Simulation summary

LiAlP₂O₇ (P2₁) was studied in HSE06, where its cell volume per atom equals 11 Å^3/atom.